GaP, Cr_Ga defect, charge state -1, 4 unpaired electrons, free-carrier scattering neglected, defect concentration 1 × 10²⁰ cm⁻³ | PBEsol (partly with r2SCAN force constants) + T-matrix and Boltzmann transport (remark: the same calculation in r2SCAN missed its lab check on dopants that give free carriers; the defect's scattering is probably a little low; leaves out scattering by the defect's spin or reorientation; rough, as its electronic state depends on the k-points; sensitive to a small gap between the defect's levels) | κL (300 K, defect IFC perturbation only) 21.1 W/m·K
tetragonal rutile SnO2, Mg_Sn defect, q = -1, spin 1/2, defects at 1×10²⁶ m⁻³, phonon-electron scattering omitted, mean over crystal directions | PBEsol (partly with r2SCAN force constants) + T-matrix and Boltzmann transport (remark: the same calculation in r2SCAN missed its lab check on dopants that give free carriers; leaves out scattering by the defect's spin or reorientation; the change in the bonds probably reaches beyond the atoms calculated; sensitive to a small gap between the defect's levels) | lattice thermal conductivity κL at 300 K in the mass-only approximation for defect scattering 33.3 W/m·K
AlAs, Cr_Al defect, q = -1, 4 unpaired spins, without phonon-carrier scattering | HSE06 (partly with r2SCAN force constants) + T-matrix and Boltzmann transport (remark: the same calculation in r2SCAN missed its lab check on dopants that give free carriers; the defect's scattering is probably a little low; leaves out scattering by the defect's spin or reorientation; from a small supercell, whose images affect the defect strongly; the force constants are rough) | lattice thermal conductivity at 300 K for a defect concentration of 1 × 10¹⁷ cm⁻³ 99.0 W/m·K | κL at 300 K with 1 × 10¹⁸ defects/cm³ 91.2 W/m·K | 300 K lattice thermal conductivity at a defect density of 1E19 cm-3 61.1 W/m·K | κL at 300 K with 1 × 10²⁰ defects/cm³ 23.0 W/m·K | lattice thermal conductivity κL (300 K, 1e21 defects/cm³) 6.16 W/m·K
ZnTe, In_Zn defect, charge state +1, free-carrier scattering neglected, defect concentration 1 × 10²⁰ cm⁻³ | PBEsol (partly with r2SCAN force constants) + T-matrix and Boltzmann transport (remark: the same calculation in r2SCAN missed its lab check on dopants that give free carriers; the change in the bonds probably reaches beyond the atoms calculated) | lattice thermal conductivity κL at 300 K in the mass-only approximation for defect scattering 19.4 W/m·K
3C-SiC (F-43m), Co on C's site, charge +2, 1 unpaired electron, Co relaxed off the site, like an interstitial beside a vacancy, no free-carrier scattering, 1e20 defects/cm³ | r2SCAN + T-matrix and Boltzmann transport (remark: this method missed its lab check on dopants that give free carriers; leaves out scattering by the defect's spin or reorientation; may not be converged in the phonon mesh; rough, as a distortion around the defect is nearly unstable) | lattice thermal conductivity κL at 300 K in the mass-only approximation for defect scattering 267 W/m·K
ZnInGaO4 (R3m), B_i defect, ordered host, 1×10²⁰ defects per cm³ in charge state +3, excluding free-carrier scattering | r2SCAN + T-matrix and Boltzmann transport (remark: this method missed its lab check on dopants that give free carriers; the defect's scattering is probably a little low; the real, disordered material conducts heat much less well) | lattice thermal conductivity perpendicular to the c axis at 300 K 15.9 W/m·K | κL ∥ c at 300 K 11.0 W/m·K
alpha-Ga2O3 (R-3c), P_O defect, charge state +5, off-site P (interstitial–vacancy-like), free-carrier scattering neglected, defect concentration 1×10²⁰ cm⁻³, directionally averaged | PBEsol (partly with r2SCAN force constants) + T-matrix and Boltzmann transport (remark: the same calculation in r2SCAN missed its lab check on dopants that give free carriers; the defect's scattering is probably a little low) | phonon thermal conductivity at 300 K with mean free paths limited to 20 nm by boundary scattering 4.17 W/m·K | phonon thermal conductivity at 300 K with mean free paths limited to 100 nm by boundary scattering 5.54 W/m·K | phonon thermal conductivity at 300 K with mean free paths limited to 1000 nm by boundary scattering 7.59 W/m·K
zinc-blende ZnSe (F-43m), C on Zn's site, neutral, 1e20 defects/cm³ | PBEsol (partly with r2SCAN force constants) + T-matrix and Boltzmann transport (remark: the same calculation in r2SCAN missed its lab check; from a small supercell, whose images affect the defect strongly) | lattice thermal conductivity κL at 300 K in the mass-only approximation for defect scattering 16.7 W/m·K | κL (300 K, defect IFC perturbation only) 11.0 W/m·K
GaAs, Nb_Ga defect, net charge +1, 1 unpaired e⁻, 1E20 defects/cc, free-carrier scattering omitted | HSE06 (partly with r2SCAN force constants) + T-matrix and Boltzmann transport (remark: the same calculation in r2SCAN missed its lab check on dopants that give free carriers; the defect's scattering is probably a little low; leaves out scattering by the defect's spin or reorientation; from a small supercell, whose images affect the defect strongly) | κL (300 K, defect IFC perturbation only) 28.3 W/m·K
bixbyite In2O3 (Ia-3), B on In's site, C2-symmetric In site, charge +2, B relaxed off the site, no free-carrier scattering, 1e20 defects/cm³ | HSE06 (partly with r2SCAN force constants) + T-matrix and Boltzmann transport (remark: the same calculation in r2SCAN missed its lab check on dopants that give free carriers) | lattice thermal conductivity κL at 300 K in the mass-only approximation for defect scattering 12.2 W/m·K
diamond (C), Co_C defect, charge state -2, 3 unpaired electrons, free-carrier scattering neglected, defect concentration 1 × 10²⁰ cm⁻³ | HSE06 (partly with r2SCAN force constants) + T-matrix and Boltzmann transport (remark: the same calculation in r2SCAN missed its lab check on dopants that give free carriers; leaves out scattering by the defect's spin or reorientation; from a small supercell, whose images affect the defect strongly) | lattice thermal conductivity κL at 300 K in the mass-only approximation for defect scattering 729 W/m·K | κL (300 K, defect IFC perturbation only) 1020 W/m·K
α-Al2O3, F_i defect, charge state +1, free-carrier scattering neglected, defect concentration 1 × 10²⁰ cm⁻³ | PBEsol (partly with r2SCAN force constants) + T-matrix and Boltzmann transport (remark: the same calculation in r2SCAN missed its lab check on dopants that give free carriers; the defect's scattering is probably a little low; may not be converged in the phonon mesh) | lattice thermal conductivity perpendicular to the c axis at 300 K 27.4 W/m·K | κL ∥ c at 300 K 28.8 W/m·K